fluorine substituting for oxygen in amorphous In2O3, at an O site originally bonded to In at 2.05 Å, In at 2.11 Å, In at 2.20 Å, In at 2.23 Å, Fermi level at the conduction band minimum, against ½F2 and ½O2 by HISS (remark: a learned potential made the glass; not checked against measurements; one site in one model; the ion has left its site, so it's more like an interstitial near a neutral vacancy) => formation energy (charge -1) 0.63 eV
SiMe3Cl adsorbed on hydroxylated monoclinic HfO2(001), with 7.6 bridging OH per nm², coverage 0.95 per nm², reacted: split into SiC3H9 (on O) and Cl (on Hf), 1 Si-Cl bond opened by r2SCAN+rVV10 (remark: not checked against measurements; other products may be lower) => reactive adsorption energy from the gas (negative if exothermic) -1.40 eV
(0001)-oriented Ru with a (2×2) superstructure of hcp-bound O (one O per four surface Ru atoms), reaction Ru(tmm)(CO)3 → C7H5O3Ru* + H* (by C-H scission, on the surface's metal atoms; Ru(tmm)(CO)3 = tricarbonyl(trimethylenemethane)ruthenium), 1.01 nm² cell by RPBE//r2SCAN+rVV10 (remark: r2SCAN+rVV10 missed its lab check on barriers) => activation barrier (from the adsorbed state) 1.24 eV, transition-state energy (relative to the separated reactants) 1.12 eV
amorphous AlF3 model, ligand transfer F* + SiCl2(CH3)2 → Cl* + SiFCl(CH3)2, which hands Cl to a top Al atom (originally bonded to 5 F), 1.39 nm² cell by transition-state theory on RPBE//r2SCAN+rVV10 (remark: r2SCAN+rVV10 missed its lab check on barriers; a higher saddle may lie on the way; one site of one small amorphous model; the barrier may be largely the molecule's release from another site) => log10 of the rate of crossing the barrier in s⁻¹ (from the gas at 1 Torr, per free site, 150 °C) -13.1, log10 of the rate of crossing the barrier in s⁻¹ (from the gas at 1 Torr, per free site, 250 °C) -10.6, log10 of the rate of crossing the barrier in s⁻¹ (from the gas at 1 Torr, per free site, 350 °C) -8.8, log10 of the rate constant of crossing the barrier in s⁻¹ (from the adsorbed state, 150 °C) -2.5, log10 of the rate constant of crossing the barrier in s⁻¹ (from the adsorbed state, 250 °C) 0.3, log10 of the rate constant of crossing the barrier in s⁻¹ (from the adsorbed state, 350 °C) 2.1
Mo (Im-3m, #229), H at a vacancy trap site, H next to 5 Mo by r2SCAN meta-GGA (remark: rough, from a coarse k-mesh) => relaxation volume -5.0 Å³
tetragonal (P42/nmc) ZrO2 with Ca on 3.12% of the cation sites, compensating vacancies on 1.56% of the O sites and uncompensated vacancies on 3.12% of the O sites, stress-free, one quasi-random Zr31CaO61 cell by r2SCAN+rVV10 (remark: not checked against measurements) => shortest edge of the pseudocubic cell 5.085 Å, middle edge of the pseudocubic cell 5.087 Å, longest edge of the pseudocubic cell 5.181 Å
Ni2Si(100) (δ phase, Ni termination) with Ge on one top-plane Ni site, axes b < a < c by r2SCAN+rVV10 on rescaled rev-vdW-DF2 geometries (remark: the same calculation in rev-vdW-DF2 missed its lab check on pure metals) => segregation energy (from the like site 4.4 Å deep, negative if this site is favored) -2.68 eV
H + As system (two neutral atoms in free space), lowest electronic state found, relative to the separate atoms by scalar-relativistic Hartree-Fock (remark: not checked against measurements) => interaction energy (1.2 Å apart) -0.321 eV, interaction energy (1.3 Å apart) -1.273 eV
Mn at the fcc Ir Σ9 (221)[1-10] symmetric tilt GB, substituting on the most compressed Ir site, one solute atom per 0.89 nm² by r2SCAN meta-GGA (remark: this method missed its lab check) => segregation energy from a substitutional site in bulk Ir (negative if bound) -0.03 eV
the reaction SiHF2* → SiHF* + F* on Rh(211) by r2SCAN+rVV10//rev-vdW-DF2 (remark: not checked against measurements; the slab's lower magnetic state isn't used) => reaction energy (each species adsorbed separately) -0.31 eV
α-Al2O3 (R-3c), H on O's site, charge +1, no free-carrier scattering, 1e20 defects/cm³, averaged over directions by r2SCAN + T-matrix and Boltzmann transport (remark: this method missed its lab check on dopants that give free carriers; the defect's scattering is probably a little low) => lattice thermal conductivity at 300 K (free paths limited by boundaries to 20 nm) 12.2 W/(m K), lattice thermal conductivity at 300 K (free paths limited by boundaries to 100 nm) 20.3 W/(m K), lattice thermal conductivity at 300 K (free paths limited by boundaries to 1000 nm) 30.2 W/(m K)
a-Ta2O5 slab with 4.7 surface OH per nm², tetrakis(dimethylamido)hafnium adsorbed on a full inhibitor layer of trimethoxy(propyl)silane (bound by Si(nPr)(OMe)3 + H* → SiC5H13O2* + CH4O; 1.6 per nm²), 1.27 nm² cell, gas at 10 Pa by transition-state theory on ωB97M-V//r2SCAN+rVV10 (remark: not checked against measurements; one patch of a glass that a learned potential made; the slab has a lower form; with estimated vibrations) => log10 of the equilibrium fractional coverage by the intact molecule, ignoring reactions (250 °C) -6.7
3C-SiC (F-43m), vacancy of C next to a vacancy of Si, 3C polytype, charge -1, spin 1/2, about Cs symmetry, nucleus: C with 4 Si at 1.88 to 1.91 Å, 2.94 Å from the atom with the most spin, mean of 2 alike by r2SCAN on HSE06 geometries (remark: in a test radical the isotropic part was over 25% off the all-electron value) => isotropic ¹³C hyperfine coupling a 18.2 MHz, axial ¹³C hyperfine coupling b (A∥ = a + 2b) 3.83 MHz
AlMe2Cl adsorbed on α-cristobalite SiO2(101) with 4.9 Si-H per nm², coverage 0.61 per nm², intact by ωB97M-V//r2SCAN+rVV10 (remark: not checked against measurements) => adsorption energy (against half a free [AlMe2Cl]2 molecule) -0.07 eV
SiCl2 on Si-terminated C54-TiSi2(111) by rev-vdW-DF2 => zero-point energy change on adsorption 0.04 eV, net Bader charge on the adsorbate -0.30 e, work function change on adsorption (one adsorbate per 1.36 nm²) 0.24 eV, highest harmonic wavenumber of the adsorbate 487 cm-1
reaction PbOCl2(g) + e⁻ → PbOCl⁻(g) + Cl(g) by r2SCAN-D4//ωB97X-D3(BJ) (remark: not checked against measurements) => thermochemical threshold energy at 0 K -1.29 eV
amorphous phase of In-Ga-Zn-O with 2:2:1 cation stoichiometry, O atom (neighbours Ga at 1.81 Å (which has 4 O), Zn at 1.91 Å (4 O), In at 2.11 Å (6 O)), defect-free, quenched sample 3, 1 eV broadening, energy scale calibrated to ZnO's measured peak by LAK with a full core hole on r2SCAN geometries (remark: such values missed their lab check; a learned potential made the glass) => onset of the O K-edge absorption (where the cross-section reaches 0.25 Mb) 532.12 eV, centroid of the O K-edge absorption (over 528 to 548 eV) 538.71 eV, peak energy of the O K-edge absorption (1st of 3 peaks) 533.7 eV, peak energy of the O K-edge absorption (2nd of 3 peaks) 538.3 eV, peak energy of the O K-edge absorption (3rd of 3 peaks) 541.1 eV
TiN (100), bare, inhibitor layer of N,N-dimethylaniline (bound by PhNMe2 → C8H10N* + ½ H2), 1.78 nm² cell by rev-vdW-DF2//r2SCAN+rVV10 (remark: r2SCAN+rVV10 missed its lab check on layers' densities and losses; its electronic state is in doubt) => saturation coverage (until sites run out or further molecules gain over 0.5 eV less than the first) 2.2 molecules per nm²
low-density non-crystalline InGaZnO4 (mass density 5.24 g/cm³), Zn atom (bonded to 5 O; 3.77 Å from the defect) at interstitial H (charge +1; as a hydroxyl; nearest metals Zn at 2.5 Å, Zn at 2.6 Å, Zn at 2.6 Å, In at 2.7 Å and In at 3.2 Å) by HSE06 on r2SCAN geometries (remark: such values missed their lab check; a learned potential made the glass; includes a lasting rearrangement of the glass) => quadrupole coupling C_Q of ⁶⁷Zn 18.5 MHz
antipolar Pbca phase of HfO2 with Sr substituted on 3.12% of the cation sites and 1.56% of the O sites vacant for charge compensation, clamped to the polar phase's (001) plane at +1% biaxial strain, in its own lowest orientation, one quasi-random Hf31SrO63 cell by r2SCAN meta-GGA (remark: not checked against measurements) => shortest edge of the pseudocubic cell 4.988 Å, middle edge of the pseudocubic cell 5.086 Å, longest edge of the pseudocubic cell 5.312 Å
the reaction SiHOCH3* → SiOCH3* + H* on Si-terminated TaSi2(10-12) by r2SCAN+rVV10//rev-vdW-DF2 (remark: not checked against measurements; the surface itself rearranges) => reaction energy (each species adsorbed separately) -0.24 eV
interstitial O at the coincidence interface of C54 TiSi2(001) with Si-terminated 3C-SiC(111), one solute atom per 0.59 nm², matched at 3:7 surface cells, rotated by 10.7°, SiC strained by 1.6% and 1%, with a the shortest axis and c the longest by r2SCAN meta-GGA (remark: not checked against measurements; an idealized interface, with no sites tried inside the SiC) => segregation energy from an interstitial site in bulk TiSi2 (negative if bound) (most stable site) -2.46 eV
amorphous Al2O3 on amorphous In3GaZn2O8, O vacancy (charge +2; 2.8 Å into the amorphous In3GaZn2O8 from the interface; nearest its centre are Zn at 2.2 Å, O at 2.3 Å and Ga at 2.5 Å) in a stack by PBEsol on HSE06 geometries (remark: atoms' shifts narrowly missed their lab check; one small model of the interface; includes a wider rearrangement of the stack; atoms move off their sites) => initial-state Zn 2p binding-energy shift caused by the defect (one atom 2.2 Å from the defect's centre) 0.96 eV, initial-state O 1s binding-energy shift caused by the defect (one atom 2.3 Å from the defect's centre) 0.45 eV, initial-state Ga 2p binding-energy shift caused by the defect (one atom 2.5 Å from the defect's centre) 0.08 eV, initial-state O 1s binding-energy shift caused by the defect (one atom 2.7 Å from the defect's centre) -0.12 eV, initial-state O 1s binding-energy shift caused by the defect (one atom 2.8 Å from the defect's centre) 0.51 eV, initial-state Zn 2p binding-energy shift caused by the defect (one atom 2.9 Å from the defect's centre) -0.01 eV
amorphous MoO3 with 4.1 OH per nm² (a model of molybdenum's native oxide), MoOF4 adsorbed, 1.46 nm² cell, gas at 10 Pa by transition-state theory on r2SCAN+rVV10 (remark: not checked against measurements; one patch of a glass that a learned potential made) => log10 of the equilibrium fractional coverage by the intact molecule, ignoring reactions (250 °C) -3.4